Simulation summary

[HSE06] Rb4Hg3Sn3F18 in C2/m: theoretical E_gap = 3.33 eV
[r²SCAN] SI2 in P42nm: electronic part of the relative permittivity (ε_el) = 8.13, lowest optical phonon frequency ω_opt(Γ) = 28 cm-1, top of the phonon spectrum at Γ with the LO–TO correction applied = 276 cm-1, average polar-mode frequency ⟨ω⟩ = 28 cm-1